1. Al$_3$Sc [Pm$\bar{3}$m], phosphorus atoms randomly occupying aluminum lattice sites, 2.9 defects per 100 lattice sites, i.e. 4% of the Al sublattice: PBEsol rms displacement u$_{rms}$ of atoms from their lattice sites 0.06 Å, maximum principal strain across cells, referenced to the volume-matched perfect crystal, with an uncertainty of up to 2 percentage points 0.8 %